r²SCAN gives MgMnSc2 (space group P4/mmm) a nearest neighbours (Sc–Mn) of 2.92 Å and a nearest neighbours (Sc–Mg) of 3.15 Å.
r²SCAN+rVV10 predicts that As2HgK4 (space group R-3m) has a shear modulus of 8.2 GPa, a Young's modulus of 21.4 GPa, a Poisson ratio of 0.30, a density of 3.23 g/cm³, a hydrostatic bulk modulus of 17.4 GPa and a universal anisotropy index of 1.3.
r²SCAN gives BLaNRh (space group P4/nmm) a shear modulus of 73.0 GPa, a Young's modulus of 192 GPa, a Poisson ratio of 0.32, a density of 7.87 g/cm³, a hydrostatic bulk modulus of 173 GPa and a universal anisotropy index of 0.36.
r²SCAN+rVV10 predicts that CrNbSe5 (space group P21/m) has a shear modulus of 24.7 GPa, a Young's modulus of 62.0 GPa, a Poisson ratio of 0.25, a density of 5.92 g/cm³, a hydrostatic bulk modulus of 38.9 GPa and a universal anisotropy index of 1.3.
r²SCAN gives AlGa2Hf3Ir2Ni (space group Amm2) an elastic constant (C11) of 231 GPa, an elastic constant (C12) of 135 GPa, an elastic constant (C13) of 139 GPa, an elastic constant (C22) of 303 GPa, an elastic constant (C23) of 120 GPa and an elastic constant (C33) of 302 GPa.
r²SCAN gives Mo6Nb2V3 (space group C2/m) a states at the Fermi level per eV per atom of its element (Nb 4d) of 0.54, a states at the Fermi level per eV per atom of its element (V 3d) of 0.81 and a states at the Fermi level per eV per atom of its element (Mo 4d) of 0.36.
r²SCAN gives AlCrW2 (space group Immm) a states at the Fermi level per eV per atom of its element (W 5d) of 0.33, a states at the Fermi level per eV per atom of its element (Cr 3d) of 0.26 and a states at the Fermi level per eV per atom of its element (Al 3p) of 0.053.
r²SCAN gives Cs4F12Pb3Sr (space group Im-3m) a nearest neighbours (Sr–F) of 2.39 Å, a nearest neighbours (Pb–F) of 2.41 Å and a nearest neighbours (Cs–F) of 3.41 Å.
r²SCAN+rVV10 gives KScGeBr6 (space group P-31c) a mean Bader basin volume (K) of 21.9 Å³, a mean Bader basin volume (Sc) of 10.4 Å³, a mean Bader basin volume (Ge) of 17.3 Å³ and a mean Bader basin volume (Br) of 40.1 Å³.
HSE06 predicts that MoO12P4 (space group C2/c) has a sizes of the largest moments within atomic spheres (Mo) of 1.12 μB.
r²SCAN gives Eu4PdPt3 (space group Pmm2) a net magnetic moment of 3.45 μB/atom.
r²SCAN gives SrCa3Cu (space group Pm-3m) a nearest neighbours (Ca–Cu) of 2.89 Å and a nearest neighbours (Sr–Ca) of 4.09 Å.